DFT results

CsK2Sb in Fm-3m, 121Sb Mössbauer spectrum / r2SCAN+rVV10 / isomeric shift of Sb referred to InSb: 1.16 mm/s / signed quadrupole coupling constant (QCC) of Sb: 0.00 mm/s